Crystal & Symmetry & Functional & Effective mass of electrons [m₀] \\
\hline
Mg$_{2}$O$_{6}$SiSn & #146 & PBE & 0.35 \\